First-principles data

formula & symmetry & case & functional & remark & result & expt. \\
\hline
BeCdSn2P4 & I-4 & - & LMBJ & - & calculated smallest direct gap 1.445 eV & - \\
germanium selenide (GeSe) & #166 & - & rVV10 & - & lowest q = 0 optical phonon frequency ν_opt (minus sign if imaginary) 53.08 cm⁻¹ & - \\
carbon (C) & #166 & uniaxial ε_[0001] = +3.6%, ε_⊥ = 0 & GFN1-xTB (tight binding) & doubtful: the k-mesh, or the interpolation on it, may be too coarse; without LO-TO splitting & maximum zone-center phonon frequency (no LO-TO splitting) 1512 cm⁻¹ & unstrained C (diamond, Fd-3m): highest zone-centre phonon 1332 cm⁻¹ (single crystal, T2g, Raman) \\
CaMgAgY & #216 & - & HSE06 & - & volume per atom 27 A^3/atom & - \\
MgZn₃S₂Se₂ & #6 & - & PBEsol & - & ε(0) 9 & - \\
LaWO₄ & #65 & - & r2SCAN-L & doubtful: a missing or small moment may come from starting with too little spin, or none & DOS near E_F (about ±0.2 eV) 0.418 states/eV per atom & - \\
InAsS & #11 & - & PBEsol & doubtful: differences from other cells or methods may come from unequal k-meshes, smearings or other settings & lowest q = 0 optical phonon frequency ν_opt (minus sign if imaginary) 29.71 cm⁻¹ & - \\
ordered AlP₀.₈Sb₀.₂ & #160 & +1% (0001) biaxial strain & HSEsol & - & calculated smallest direct gap 1.314 eV & - \\
Sc₂HfPd & #123 & - & PBEsol & - & ΔE_f -0.4 eV/atom & - \\
lithium hydrogen selenide (LiHSe) & #9 & uniaxial strain ∥ [001]: -0.8% & HSE06 & - & calculated smallest direct gap 3.822 eV; total energy per atom referenced to zero strain 0.089 meV per atom; uniaxial stress (+ tensile, − compressive) -0.198 GPa & - \\
LaIrAs & #109 & +1% (100) biaxial strain & PET-MAD-S 1.6 (machine-learned potential) & - & lowest q = 0 optical phonon frequency ν_opt (minus sign if imaginary) 36.07 cm⁻¹ & - \\
Tl₃BiTe₄ & #139 & - & LDA & without LO-TO splitting & maximum zone-center phonon frequency (no LO-TO splitting) 104 cm⁻¹ & - \\
Ag₂CdSiTe₄ & #121 & - & r2SCAN & - & calculated band gap E_g 0.6 eV & - \\
ordered YW₀.₅Mo₀.₅ & #99 & - & HSE06 & - & calculated band gap E_g 0.0 eV & - \\
AlBN₂ & #160 & - & LDA & - & volume per atom 8 A^3/atom & - \\
ScPtCu₂ & #123 & at a pressure of 10 GPa & PBEsol+SOC & - & DOS near E_F (about ±0.2 eV) 0.651 states/eV per atom & - \\